Simulation summary

Crystal; Case; Method; Remark; Thermodynamic threshold (T = 0 K) [eV]
gas-phase dissociative ionization e⁻ + GaEtCl → GaEt⁺ + Cl + 2 e⁻; -; B2GP-PLYP-D3(BJ)//ωB97X-D3(BJ); not checked against measurements; 10.36
the gas-phase dissociative electron attachment e⁻ + SH(OEt) → S(OEt)⁻ + H; -; CCSD(T)//ωB97X-D3(BJ); not checked against measurements; 1.58
electron attachment to an isolated HfCl(NH2)2 molecule with dissociation into neutral HfCl(NH2) and the NH2⁻ anion; -; r2SCAN-D4//ωB97X-D3(BJ); "not checked against measurements; the spin-orbit correction may lower a closed shell slightly too much"; 4.04
the gas-phase dissociative electron attachment e⁻ + SiH(OH) → SiH + OH⁻; -; ωB97M-V//ωB97X-D3(BJ); not checked against measurements; 3.47
gas-phase dissociative electron attachment e⁻ + SiEt(OMe)3 → Si(OMe)3⁻ + C2H5; -; PBE0-D3(BJ)//ωB97X-D3(BJ); not checked against measurements; 2.48
electron attachment to an isolated WCl5(SH) molecule with dissociation into neutral WCl5 and the SH⁻ anion; -; ωB97M-V//ωB97X-D3(BJ); "not checked against measurements; far from the other functionals"; -1.14
the gas-phase ion-pair formation e⁻ + RhMeF2 → RhMeF⁺ + F⁻ + e⁻; -; ωB97M-V//ωB97X-D3(BJ); not checked against measurements; 9.56
gas-phase dissociative ionization e⁻ + AlMe(OtBu) → AlMe⁺ + OtBu + 2 e⁻; -; B2GP-PLYP-D3(BJ)//ωB97X-D3(BJ); not checked against measurements; 11.21
gas-phase dissociative ionization e⁻ + W(NtBu)2(NMe2)2 → W(NtBu)(NMe2)2⁺ + NtBu + 2 e⁻; -; B2GP-PLYP-D3(BJ)//ωB97X-D3(BJ); not checked against measurements; 11.31
gas-phase ion-pair dissociation e⁻ + CuCl(NH2) → Cu(NH2)⁺ + Cl⁻ + e⁻; -; CCSD(T)//ωB97X-D3(BJ); not checked against measurements; 7.82
electron ionization of gaseous AlCl2(NH2) with neutral loss of AlCl2 to leave NH2⁺ and 2 free electrons; -; PBE0-D3(BJ)//ωB97X-D3(BJ); not checked against measurements; 15.46
the gas-phase dissociative ionization e⁻ + CF3CHFCF3 → CF3CHFCF2 + F⁺ + 2 e⁻; parent molecule: 1,1,1,2,3,3,3-heptafluoropropane; r2SCAN-D4//ωB97X-D3(BJ); -; 22.67
gas-phase dissociative electron attachment e⁻ + ZrF4(thf) → ZrF3(thf)⁻ + F; thf: tetrahydrofuran; r2SCAN-D4//ωB97X-D3(BJ); not checked against measurements; 6.48
RuF2Cl + F⁻ channel of DEA to gaseous RuF3Cl; -; B2GP-PLYP-D3(BJ)//ωB97X-D3(BJ); "not checked against measurements; a ground state's spin is unsure"; -0.22
gas-phase dissociative electron attachment e⁻ + SnMe(OH) → SnMe + OH⁻; -; CCSD(T)//ωB97X-D3(BJ); not checked against measurements; 2.20
gas-phase dissociative attachment (e + In(SH) → SH + In⁻); -; r2SCAN-D4//ωB97X-D3(BJ); "not checked against measurements; an atom's spin-orbit lowering may be too small"; 2.75
CCl⁺ formation from gas-phase CCl2 (e⁻ + CCl2 → CCl⁺ + Cl + 2e⁻); -; r2SCAN-D4//ωB97X-D3(BJ); -; 12.45
the gas-phase dissociative ionization e⁻ + CF3I → CF2I⁺ + F + 2 e⁻; -; B2GP-PLYP-D3(BJ)//ωB97X-D3(BJ); this method's mean absolute error is over its lab check's limit; 13.09
gas-phase dissociative ionization e⁻ + GeMe(OMe) → GeMe⁺ + OCH3 + 2 e⁻; -; B2GP-PLYP-D3(BJ)//ωB97X-D3(BJ); not checked against measurements; 10.87
gas-phase electron-impact dissociative ionization RuH2(PF3)3 + e⁻ → H⁺ + RuH(PF3)3 + 2e⁻; -; ωB97M-V//ωB97X-D3(BJ); not checked against measurements; 16.57
the gas-phase ion-pair formation e⁻ + MgCpBr → MgBr⁺ + Cp⁻ + e⁻; -; CCSD(T)//ωB97X-D3(BJ); not checked against measurements; 9.45
dissociative electron attachment to gas-phase MoCl2Br yielding MoCl2⁻ + Br; -; ωB97M-V//ωB97X-D3(BJ); not checked against measurements; 0.87
the gas-phase dissociative ionization e⁻ + C2H5Cl → C2H5⁺ + Cl + 2 e⁻; parent molecule: chloroethane; PBE0-D3(BJ)//ωB97X-D3(BJ); -; 11.70
fragmentation of an isolated CF3OCHF2 molecule into CF3O⁻ and CHF2 upon electron attachment; parent molecule: difluoromethyl trifluoromethyl ether; CCSD(T)//ωB97X-D3(BJ); not checked against measurements; 0.06